Compound, Symmetry, Theory, Remark, Energy of mixing from TaOI2 and NbOI2 in the C2/m structure [meV/atom]
TaNbO2I4, "Cm, #8", r²SCAN+rVV10, doubtful: it includes the strain energy of another functional's geometry, -2.810